Simulation summary

When Ir(CH₂CHCH₂)₂* dissociation to Ir(CH₂CHCH₂)(CH₂CCH₂)* + H* at the (211) surface of iridium is calculated with harmonic transition-state theory on RPBE//rev-vdW-DF2, the log10 k_f(200 °C) in s⁻¹ is 7.9, the log10 k_f(300 °C) in s⁻¹ is 8.8, the log10 k_f(400 °C) in s⁻¹ is 9.5 and the lg(k_rev/s⁻¹) at 300 °C, site-normalised, unit coverages is 4.7.
We ran r2SCAN+rVV10 on wurtzite GaN co-doped with Zn (16.7% of cation sites) and Hf (16.7% of cation sites) ((0001) film, ε_xx = ε_yy = 0%, single SQS cell (Ga₃₂Zn₈Hf₈N₄₈)) and found that its mean Z* of Ga normal to the c axis is 2.71 e, its mean Born dynamical charge of Ga along [0001] or [001] (c axis) is 2.83 e, its mean Z* of Zn normal to the c axis is 1.92 e, its mean Born dynamical charge of Zn along [0001] or [001] (c axis) is 2.04 e, its mean Z* of Hf normal to the c axis is 3.58 e and its mean Born dynamical charge of Hf along [0001] or [001] (c axis) is 4.07 e.
We ran r2SCAN on an In atom (bonded to 5 O; 3.88 Å from the defect) at an O vacancy holding one H (charge +1; as H on metal; the missing O was bonded to 3 In; nearest metals In at 2.0 Å, In at 2.1 Å, In at 2.2 Å, In at 3.7 Å and In at 3.7 Å) in amorphous indium gallium oxide with an atomic In:Ga ratio of 3:1 (remark: not checked against measurements; a learned potential made the glass; without the cell's charged background, about 0.2 eV higher per unit of positive charge; with the core hole its sign may differ) and found that its In 1s XPS binding energy shift (initial-state approximation) referenced to the mean of all In sites in the defect-free film is 0.19 eV and its initial-state In 1s core-level binding energy shift relative to the same atom in the defect-free structure is 0.14 eV.
We ran r2SCAN+rVV10 on one N2 molecule in amorphous SiCN:H dielectric whose H atomic fraction is 39% (represented by Si₃₆N₂₂C₂₈H₅₄) (most stable site in a single supercell, center 2.17 Å from the nearest unperturbed host atom, shortest guest–host distance d(N–H) = 2.57 Å) (remark: not checked against measurements; the glass is a bond-switching model) and found that its gas insertion energy E_ins (w.r.t. the free gas, negative for binding) is -0.16 eV and its ZPE term in the dissolution energy is 0.03 eV.
We ran rev-vdW-DF2 on the reaction Al(CH2CHCH2)(C2H5)* → Al(C2H5)* + CH2CHCH2* on Al/Ir-terminated IrAl(110) (remark: this method missed its lab check) and found that its transition-state energy relative to the adsorbed reactant is 0.27 eV.
When an O atom (bonded to 1 In, 1 Ga and 2 Zn; 2.62 Å from the defect) at an O vacancy holding one H (charge +1; as H on metal; the missing O was bonded to 1 In and 3 Zn; nearest metals Zn at 1.8 Å, Zn at 2.0 Å, In at 2.2 Å, Zn at 2.6 Å and Ga at 3.3 Å) in amorphous InGaZnO4 is calculated with r2SCAN (remark: not checked against measurements; a learned potential made the glass; without the cell's charged background, about 0.2 eV higher per unit of positive charge; with the core hole its sign may differ), the O 1s XPS binding energy shift (initial-state approximation) referenced to the mean of all O sites in the defect-free film is 0.75 eV and the initial-state O 1s core-level binding energy shift relative to the same atom in the defect-free structure is 0.25 eV.
We ran HSE06 on a Si dangling bond (backed by three N) near the interface of SiO2 on Si3N4 (model 2) (2.4 Å from interface 2 on the amorphous Si₃N₄ side) (remark: one site in one model; this method missed its lab check) and found that its thermodynamic transition level ε(+1/0) relative to the valence band maximum of amorphous Si₃N₄ is 1.12 eV and its thermodynamic transition level ε(0/-1) relative to the valence band maximum of amorphous Si₃N₄ is 2.55 eV.
When gaseous ZnEtF (name: ethylfluorozinc) is calculated with r2SCAN-D4//ωB97X-D3(BJ) (remark: not checked against measurements; the ion is at best metastable), the anion vertical electron detachment energy (VEDE) is 1.01 eV.
When the Ge(OH)₂⁻ + O dissociation channel of electron attachment to an isolated GeO(OH)₂ molecule is calculated with ωB97M-V//ωB97X-D3(BJ) (remark: not checked against measurements), the thermochemical threshold at 0 K is 3.29 eV.
We ran transition-state theory on r2SCAN+rVV10 on the reaction O-[C3H7Cl2Si]* + HfCp(NMe2)3 → O-Hf(C5H5)(NMe2)2* + [C3H7Cl2Si]NMe2 (HfCp(NMe2)3 = (cyclopentadienyl)tris(dimethylamido)hafnium) at a full inhibitor layer of trichloro(propyl)silane (bound by Si(nPr)Cl3 + H* → SiC3H7Cl2* + HCl; 2.5 per nm²) on amorphous HfO₂ with 6.7 OH/nm² (surface cell area 1.19 nm², p = 10 Pa) (remark: not checked against measurements; from a constrained structure, not a true saddle; one patch of a glass that a learned potential made; with estimated vibrations) and found that its log10 of the pre-exponential factor for the reaction from the adsorbed state in s⁻¹ at 250 °C is 8.1 and its base-10 logarithm of the unimolecular rate constant from the adsorbed state in s⁻¹ at 250 °C is -26.8.
When the iodine interstitial in cubic tungsten (space group No. 229) (iodine in its most stable position, adjacent to 9 W, with off-site displacement of host W) is calculated with r2SCAN (remark: rough, from a coarse k-mesh), the V_rel is 32.1 Å3.
We ran r2SCAN on orthorhombic Sr₃Al₂Si₂ (space group No. 71) (relaxed using the r2SCAN functional, a the shortest axis and c the longest) and found that its average carrier speed at the Fermi level is 4.84 ×10⁵ m/s.
We ran r2SCAN-D4//ωB97M-V on the gas-phase reaction Ag(OtBu) → Ag(OH) + Me2C=CH2 (remark: not checked against measurements; the program warned about an electronic state) and found that its one-step enthalpic barrier at 298 K is 183.5 kJ mol⁻¹.
We ran ωB97M-V//ωB97X-D3(BJ) on gaseous (CH3)2NCH2C(O)CH3 (remark: not checked against measurements) and found that its adiabatic ionization potential is 7.63 eV.
We ran r2SCAN+rVV10 on the reaction Si2H6(g) → SiH3* + SiH3* (dissociative adsorption; the two halves go to neighbouring atoms of two dimers in one row) at whichever two nearby dimer atoms give the lowest path (bare Ge and bare Ge) on otherwise bare Si(001)-2×1 surface with a full top layer of Ge atoms (slab model with a 2.36 nm² lateral cell) and found that its TS bond distance Si-Ge, shorter of the two bonds formed in the reaction is 2.52 Å, its TS bond distance Si-Ge, longer of the two bonds formed in the reaction is 2.72 Å, its TS bond length of the Si–Si bond that is cleaved is 2.46 Å and its lower bound on the size of the imaginary frequency along the reaction coordinate at the TS is 119 cm-1.
When orthorhombic (oIII, Pca2_1) Hf₀.₅Zr₀.₅O₂ with 4.69% of its oxygen sites left vacant without charge compensation (cell and ions relaxed to zero stress, single Hf₁₆Zr₁₆O₆₁ SQS cell, single-domain state, 1 along the long axis, 3 along P measured from the fluorite phase) is calculated with r2SCAN (remark: not checked against measurements), the elastic constant C11 is 366 GPa, the elastic constant C22 is 378 GPa, the elastic constant C33 is 343 GPa, the elastic constant C23 is 120 GPa, the elastic constant C13 is 107 GPa and the elastic constant C12 is 146 GPa.